Calculations on a neutral titanium antisite on the tin site in TiSnS$_3$Se (P3m1, trigonal) (under +1.6% of biaxial strain in the (0001) plane, 24-atom cell, from the pure elements) with r2SCAN (remark: doubtful: it includes the strain energy of another functional's geometry) yield a formation energy of -2.54 eV.
Experimentally, GaSb (F-43m) has a bulk modulus of 56.5 GPa. Calculations on zinc-blende GaSb (F-43m) with PET-OMat-S (machine-learned potential) yield a bulk modulus of 46 GPa.
With PBE+rVV10L, we obtain for bismuth substituting for selenium (site 3 of 3) in ordered PdSe$_{1.5}$S$_{0.5}$ (P2$_1$, monoclinic) (16.7% Bi) a density of states within about 0.4 eV of the Fermi level of 0.450 states/eV per atom.
With PET-OMat-S (machine-learned potential), we obtain for TaV4WC6 (P-6) a shear modulus (Hill average) of 166.7 GPa, a Young's modulus (Hill average) of 424.9 GPa, a highest zone-centre vibration of the computed cell of 745.3 cm⁻¹, an energy of mixing from V2WC3 and TaV2C3 in the P-62c structure of 0.458 meV/atom, a Poisson's ratio (Hill average) of 0.275 and a longitudinal speed of sound in a polycrystal of 7.716 km/s.
Calculations on CoCuAl (F$\bar{4}$3m, cubic) with PBEsol yield a lattice constant a of 5.469 Å.
Calculations on Ta$_2$Nb$_4$N$_3$ (C2/m, monoclinic) with PBEsol yield a formation energy of -1.10 eV per atom.
With PBEsol, we obtain for a thin film exposing the (100) face of zinc monoxide (ZnO) (about 11 Å thick, with Cd for the outermost Zn) an ionization potential of 5.59 eV.
Calculations on a neutral Os vacancy in OsO2 (P42/mnm) (24-atom cell, O-rich) with PBEsol yield a formation energy of -1.54 eV.
With mBJ, we obtain for a neutral vacant oxygen site (4-fold site) in LiGaSiO$_4$ (C2/m, monoclinic) (28-atom cell) a theoretical widest gap near the Fermi level of 4.658 eV and a theoretical gap between filled and empty levels of 4.658 eV.
Calculations on the (100) surface of Hf3Ge2 (P4/mbm) (3.5 Å film) with PBE (remark: doubtful: it includes the strain energy of another functional's geometry) yield a surface energy of 2.20 J/m².
Calculations on ordered Al$_{0.5}$In$_{0.5}$Sb (P$\bar{4}$m2, tetragonal) with PBE yield a volume of 33.1 Å³ per atom.
With HSE06, we obtain for ordered Sn$_{0.5}$Si$_{0.5}$HfO$_4$ (Pmmm, orthorhombic) a theoretical band gap of 3.54 eV.